{"compound": "Ga2InN3", "space_group": "P3m1, #156", "system": "substitutional Hg impurity at the In site (HgIn), 1 in 4", "method": "DFT (PBEsol)", "lattice constant a [Å]": 3.273, "lattice constant c [Å]": 8.236, "mean distance from the doped site to its 4 nearest neighbours [Å]": 2.211, "change in volume per atom [%]": 0.257}
{"compound": "Zr2CSn MAX phase", "space_group": "P63/mmc", "system": "B substituting for C, 1 in 8", "method": "DFT (PBE)", "lattice constant a [Å]": 3.392, "lattice constant c [Å]": 14.72, "mean distance from the doped site to its 6 nearest neighbours [Å]": 2.356, "change in volume per atom [%]": 0.829}